Computed values

[r2SCAN] hexagonal NiTe: bulk modulus K = 53 GPa [measured: bulk modulus = 103 GPa]
[r2SCAN] CsCl-type RhIn (space group Pm-3m): net spin moment = 0.00 μB/atom
[r2SCAN] Ti10N13 (space group C2/m): mean atomic volume = 10.5 Å³ per atom
[r2SCAN+rVV10] Ba3BiO5 (space group P4/m): mean atomic volume = 19.1 Å³ per atom
[HSE06] HgGeF₆ (space group R3̄): calculated E_gap = 4.91 eV
[r2SCAN+rVV10] Sr18AgAu32 (space group Pmm2): Wulff-averaged surface energy = 0.69 J m-2, area fraction of the dominant facet family in the Wulff shape = 47 %, particle flatness (Wulff model) = 2.1, equilibrium crystal shape (ECS) elongation = 1.01, equilibrium crystal shape (ECS) sphericity Ψ = 0.83, ΔEf (5 nm particle) = -0.548 eV atom⁻¹
[r2SCAN+rVV10] TiPtS₄ (space group P3̄m1): formation energy per atom = -0.98 eV atom⁻¹
[r2SCAN] W₄Nb₄Ta₁₄CsAs₄ (space group P4/mmm): net spin moment = 0.00 μB/atom
[r2SCAN] Zr₅Si₃C (space group P6₃/mcm), (202̄1) face: surface energy γ = 2.16 J m-2
[r2SCAN, against HSE06's band edges] GaZn₂CuTe₄ (space group P222₁), Hᵢ: donor CTL below the CB minimum = 0.64 eV, EA − EV = 0.79 eV, trap depth of the deepest defect level, relative to the nearest band edge = 0.64 eV, ΔE_form(H_i, q = +1) at the VBM = 1.22 eV
[r2SCAN] Zr₂O₃ (space group P4̄m2): mean atomic volume = 11.3 Å³ per atom
[r2SCAN+rVV10] SbB₃O₆ (space group P2₁2₁2₁): formation energy per atom = -2.25 eV atom⁻¹
[r2SCAN] Zn₃Tc₁₁W₉Si₃₇ (space group P4mm): formation energy per atom = -0.39 eV atom⁻¹
[r2SCAN+rVV10] PaS₂Br (space group Cmcm): mean atomic volume = 24.1 Å³ per atom
[r2SCAN] SrSi₆N₈ (space group Pmn2₁): shear modulus = 106 GPa, modulus of elasticity = 263 GPa
[r2SCAN+rVV10] BaIn2Te4 (space group Cccm): calculated minimum direct band gap = 1.69 eV